Calculations on tetragonal La1 Sb1 Y1 (P4/nmm) with r²SCAN+rVV10 yield a mean atomic volume of 31 Å3/atom. Calculations on Cs2AgF6 (I4/mmm) with DFT (r2SCAN) yield a mean atomic volume of 21 Å3/atom. With DFT (r2SCAN), we obtain for Rb2Ga2Si3O10 (C2) a mean atomic volume of 15 Å3/atom. Calculations on Mg3Pt12Zn (P4/mmm) with DFT (r2SCAN) yield a mean atomic volume of 15 Å3/atom.